Computed values

When a neutral germanium vacancy defect (Vac_{Ge}) in a sheet of germanium(IV) sulfide (S-rich limit, 36-atom supercell) is calculated with PBE+D3(BJ) (remark: doubtful: it includes the strain energy of another functional's geometry), the defect formation energy is 3.70 eV.

When a neutral Ga vacancy in ScCu2GaO4 (P-3m1) (32-atom cell, from the pure elements) is calculated with r2SCAN+D3(BJ)-ATM, the defect formation energy is 7.05 eV.

When neutral niobium on the tantalum site (Nb_{Ta}) in cubic ordered Ta0.25Nb0.75C (Pm-3m) (32 atoms per supercell, pure elements as reference) is calculated with PET-MAD-S 1.6 (machine-learned potential), the defect formation energy is 0.14 eV.

When a neutral Al vacancy in KAlF4 (P4/mbm) (24-atom cell, from the pure elements) is calculated with PBE+D3 (remark: doubtful: it includes the strain energy of another functional's geometry), the defect formation energy is 16.79 eV.

We ran PET-MAD-S 1.6 (machine-learned potential) on neutral interstitial selenium (Se_{i}) in tetragonal ordered CuGa0.5Al0.5Se2 (I-4) (40 atoms per supercell, pure elements as reference) and found that its defect formation energy is 2.17 eV.

We ran DFT-PBEsol on a neutral P-on-As antisite (site 3 of 3) in Ga4As3P (Cm) (32-atom cell, from the pure elements) and found that its defect formation energy is -0.17 eV.

We ran MACE-MPA-0 (machine-learned potential) on a neutral Co vacancy in YMnCo (Imma) (36-atom cell, from the pure elements) and found that its defect formation energy is 1.87 eV.

When a neutral O vacancy in NiO (R-3m) (28-atom cell, O-rich) is calculated with DFT-PBE (remark: doubtful: it includes the strain energy of another functional's geometry), the defect formation energy is 2.25 eV.

When a neutral nitrogen vacancy defect (Vac_{N}) (site 6 of 8) in monoclinic ordered Ge2.5Si0.5N4 (Pm) (28 atoms per supercell, pure elements as reference) is calculated with PBEsol+D3 (remark: doubtful: it includes the strain energy of another functional's geometry), the defect formation energy is 2.60 eV.

We ran DFT-r2SCAN on a neutral Te interstitial in WSTe (P3m1) (36-atom cell, from the pure elements) (remark: doubtful: it includes the strain energy of another functional's geometry) and found that its defect formation energy is 3.14 eV.

We ran MACE-MPA-0+D3(BJ) (machine-learned potential) on a neutral oxygen interstitial defect (O_{i}) in trigonal MgZn2Te3 (P3m1) (24 atoms per supercell, pure elements as reference) and found that its defect formation energy is -1.76 eV.

When neutral molybdenum on the titanium site (Mo_{Ti}) in orthorhombic TiMoN2 (Pmm2) (32 atoms per supercell, pure elements as reference) is calculated with DFT (LDA) (remark: doubtful: it includes the strain energy of another functional's geometry), the defect formation energy is 2.28 eV.

When a neutral Ge interstitial in SnSi4C2Ge3 (Cm) (30-atom cell, from the pure elements) is calculated with AM05 (remark: doubtful: it includes the strain energy of another functional's geometry), the defect formation energy is 1.81 eV.

When neutral iron on the antimony site (Fe_{Sb}) in skutterudite iron triantimonide (Fe-rich limit, 32-atom supercell) is calculated with DFT-r2SCAN (remark: doubtful: it includes the strain energy of another functional's geometry), the defect formation energy is 2.57 eV.

We ran r2SCAN+rVV10 on a neutral Mo-on-Se antisite (site 3 of 3) in Mo4SSe3Te4 (P3m1) (48-atom cell, from the pure elements) and found that its defect formation energy is 5.09 eV.

When neutral antimony on the bismuth site (Sb_{Bi}) in a sheet of BiSbSeTe2 (35 atoms per supercell, pure elements as reference) is calculated with DFT-PBEsol (remark: doubtful: it includes the strain energy of another functional's geometry), the defect formation energy is 0.31 eV.

We ran PBE+D3(BJ) on a neutral W vacancy in TaWS4 (P-3m1) (36-atom cell, from the pure elements) and found that its defect formation energy is 5.81 eV.

When neutral titanium on the hafnium site (Ti_{Hf}) in cubic ordered Hf0.75Ti0.25N (Pm-3m) (32 atoms per supercell, pure elements as reference) is calculated with SevenNet-l3i5 (machine-learned potential), the defect formation energy is 0.17 eV.

We ran DFT-PBEsol on a neutral germanium vacancy defect (Vac_{Ge}) (site 2 of 2) in rhombohedral ordered Ge0.4Si0.6 (R-3m) (Si-rich limit, 30-atom supercell) and found that its defect formation energy is 3.00 eV.

When neutral silicon on the tin site (Si_{Sn}) (site 2 of 3) in monoclinic ordered Si0.5Ge0.25Sn0.25 (Cm) (36 atoms per supercell, pure elements as reference) is calculated with DFT-PBEsol (remark: doubtful: it includes the strain energy of another functional's geometry), the defect formation energy is 0.08 eV.

When neutral aluminum on the iridium site (Al_{Ir}) (site 3 of 3) in orthorhombic Ir5CoAl6 (Cmmm) (36 atoms per supercell, pure elements as reference) is calculated with DFT-r2SCAN (remark: doubtful: it includes the strain energy of another functional's geometry), the defect formation energy is 2.40 eV.

When neutral interstitial zinc (Zn_{i}) in zinc orthosilicate-II (28 atoms per supercell, pure elements as reference) is calculated with AM05 (remark: doubtful: it includes the strain energy of another functional's geometry), the defect formation energy is 3.72 eV.

When a neutral nitrogen vacancy defect (Vac_{N}) (next to 3 Al and 1 In) in trigonal InAl2N2P (P3m1) (24 atoms per supercell, pure elements as reference) is calculated with DFT-r2SCAN, the defect formation energy is 3.34 eV.

When a neutral titanium vacancy defect (Vac_{Ti}) in trigonal TiSSe (P3m1) (27 atoms per supercell, pure elements as reference) is calculated with r2SCAN+rVV10 (remark: doubtful: it includes the strain energy of another functional's geometry), the defect formation energy is 6.59 eV.